First-principles data

DFT-r2SCAN gives Rb2SnBr6 in I4/m a formation enthalpy of -1.52 eV/atom.

DFT (LDA) predicts that AgCo₇ in P4/mmm (remark: doubtful: it includes the strain energy of another functional's geometry) has a formation enthalpy of 0.20 eV/atom.